Computed values

yttrium hexaboride [Pm-3m], K atom occupying an Y lattice site, on 1 of 4 sublattice sites | HSE06 | mean density of states in a window of roughly ±0.4 eV centred on E_F: 0.076 states/eV per atom
Hf2ZrCu5 [I4/mmm] | BLYP (remark: doubtful: it includes the strain energy of another functional's geometry) | formation energy from the elements: -0.12 eV per atom
Ti2Mo3Si4 [P21/c], Sb substituting for Si (next to 4 Mo, 1 Si and 4 Ti), 1 in 16 | r2SCAN | unit-cell parameter a: 6.627 Å | unit-cell edge length b: 6.668 Å | c-axis length: 6.466 Å | doped-site bond distance d_avg, averaged over the 9 nearest neighbours: 2.765 Å | relative change in volume per atom: 2.030 %
CrCo5As [P4/mmm] | r2SCAN (remark: doubtful) | unit-cell parameter a: 3.635 Å | c-axis length: 6.189 Å
V2WFe [Fm-3m] | r2SCAN (remark: doubtful: a missing or small moment may come from starting with too little spin, or none) | formation energy from the elements: 0.03 eV per atom
Nb3As2P [Imm2], neutral As-on-P antisite, 36-atom cell | r2SCAN+SOC | mean density of states in a window of roughly ±0.4 eV centred on E_F: 0.240 states/eV per atom
NbCo3, (0001) thin film, ≈14 Å thick, Co → Cu substitution at the outermost Co sites | HSE06 | calculated electronic band gap: 0.00 eV
SrCo2GeP [I4mm], neutral Co interstitial, 25-atom host supercell | r2SCAN | mean density of states in a window of roughly ±0.4 eV centred on E_F: 0.554 states/eV per atom
SrB2S4 [Cc], Bi atom occupying a S lattice site (site 2 of 4), on 1 of 24 sublattice sites | r2SCAN | M_tot per cell: 1 Bohr magnetons
CdZn5SeTe5 [P3m1], Sb substituting for Se, 1 in 4 | r2SCAN+rVV10 (remark: doubtful: the moment doesn't fit the electron count, so bands are partly filled on this k-mesh) | M_tot per cell: 0.778 Bohr magnetons | maximum local spin moment: 0.183 Bohr magnetons
La6ZrO12 [R-3], neutral Zr antisite on the La site, 38-atom host supercell | vdW-DF2 | mean density of states in a window of roughly ±0.4 eV centred on E_F: 0.995 states/eV per atom
Zr2Ir3In2 [R-3m], Pt atom occupying an Ir lattice site (11-fold site), dopant: Pt, 16.7% | r2SCAN | mean density of states in a window of roughly ±0.4 eV centred on E_F: 0.342 states/eV per atom
Pt3In [I4/mmm] | LDA | mean density of states in a window of roughly ±0.2 eV centred on E_F: 0.852 states/eV per atom | average Fermi velocity: 3.433 10⁵ m/s
BaYPd2Ga2 [P-3m1], (11-20) facet, d_slab = 6.8 Å | HISS | workfunction: 3.16 eV
In2AlAs3 [C2221], (110) surface, 16.9 Å film | rMS-RPBEl (remark: doubtful: it includes the strain energy of another functional's geometry) | E_surf: 0.70 J/m^2
WMoCr [P3m1], (11-20) surface, 4.3 Å film | HSE06 (remark: doubtful: it includes the strain energy of another functional's geometry) | E_surf: 3.42 J/m^2